First-principles data

Crystal	Symmetry	Method	Result
RhCuZnIn	No. 216	r2SCAN meta-GGA	mean Bader basin volume V_Bader of Rh 18.3 Å^3; mean Bader basin volume V_Bader of Cu 13.0 Å^3; mean Bader basin volume V_Bader of Zn 12.4 Å^3; mean Bader basin volume V_Bader of In 15.5 Å^3
YPd3Ge2	No. 194	r2SCAN meta-GGA	mean Bader basin volume V_Bader of Y 15.5 Å^3; mean Bader basin volume V_Bader of Pd 18.0 Å^3; mean Bader basin volume V_Bader of Ge 17.6 Å^3
C20H20Cu5N6O14	No. 2	r2SCAN+rVV10	mean Bader basin volume V_Bader of Cu 10.6 Å^3; mean Bader basin volume V_Bader of C 9.1 Å^3; mean Bader basin volume V_Bader of O 15.5 Å^3; mean Bader basin volume V_Bader of N 10.6 Å^3; mean Bader basin volume V_Bader of H 4.7 Å^3
CrNi5Ir2	No. 55	r2SCAN meta-GGA	mean Bader basin volume V_Bader of Cr 9.6 Å^3; mean Bader basin volume V_Bader of Ni 10.7 Å^3; mean Bader basin volume V_Bader of Ir 16.2 Å^3